Computed values

Hf1 In3 Y2 [P4/mmm], lattice parameters set to Sc2HfIn3 values | r2SCAN+SOC | mean density of states in a window of roughly ±0.2 eV centred on EF: 0.757 states/eV per atom
Cd2HgSe2Te [P3m1] | PET-MAD-S 1.6 (machine-learned potential) | arithmetic mean of the Voigt and Reuss shear moduli: 14.30 GPa | isotropic Young's modulus in the Voigt–Reuss–Hill (VRH) scheme: 38.66 GPa | elastic tensor component C11: 66.70 GPa | elastic tensor component C12: 33.72 GPa | elastic tensor component C13: 29.73 GPa | elastic tensor component C33: 71.95 GPa
Cd1 O4 Sn3 [Amm2], -1% isotropic strain within the (001) plane | r2SCAN+D3(BJ) | cell volume per atom: 16.6 A^3/atom
Hf2 S3 Se3 Sn1 [P3m1] | r2SCAN+D3(BJ) | lattice parameter a: 3.700 Å | c-axis length: 18.17 Å | density: 6.232 g/cc | average nearest-neighbour interatomic distance: 2.607 Å